Within HSE06, Cu2TeCl2 in R3, no. 146 is found to have a calculated smallest direct gap of 1.40 eV and a calculated E_gap with SO coupling of 1.14 eV.